Computed values

Compound, System, Functional, Remark, Result
the aqueous cleavage of the Si-O bond of Si(OH)3-OHf(OH)3 (a cluster model of a silicate of Hf) by water (helped by H3PO4), "3 further explicit waters, etchant at 1 mol/L, associative path", ωB97M-V/SMD//B3LYP-D4, "this method missed its lab check; includes the metal's uptake of water; the metal may hold too few waters; forms with a further bridge, which can be much lower, were left out", Gibbs energy of the addition intermediate at 25 °C measured from the isolated reactants 0.8 kJ mol⁻¹; Gibbs free energy of the product complex relative to the separated reactants at 25 °C -81.9 kJ mol⁻¹
the aqueous cleavage of the Ga-P bond of Ga(OH)2(H2O)-PH2 (a cluster model of GaP) by water, "6 further explicit waters, in pure water, hydrolysis", ωB97M-V/C-PCM//B3LYP-D4, this method missed its lab check; includes the metal's uptake of water; the metal may hold too few waters, "free energy of the intermediate with respect to the isolated reactants at 25 °C (bond unbroken, no new group on the metal center except water) -9.7 kJ mol⁻¹"
the aqueous cleavage of the Ga-As bond of GaCl2(H2O)-AsH2 (a cluster model of GaAs) by acid hydrolysis with H3O⁺, "3 further explicit waters, etchant at 1 mol/L, hydrolysis", ωB97M-V/C-PCM//B3LYP-D4, this method missed its lab check; includes the metal's uptake of water; the metal may hold too few waters, "free energy of the intermediate with respect to the isolated reactants at 25 °C (bond unbroken, no new group on the metal center except water) 28.0 kJ mol⁻¹"